At the r²SCANh level, RbBa2P5O15 in Pc (r²SCAN-relaxed geometry) shows a theoretical direct gap Eg^dir of 6.92 eV.
At the HISS level, ferberite (FeWO4) (structure from r2SCAN with a Hubbard U correction) shows a theoretical direct gap Eg^dir of 3.35 eV.
At the r²SCAN0 level, AlBr3 in P21/c shows a theoretical direct gap Eg^dir of 6.47 eV.
In experiments on NaI (Fm-3m), the band gap is 5.8 eV. At the r²SCAN+rVV10 level, NaI in Fm-3m shows a theoretical direct gap Eg^dir of 4.46 eV.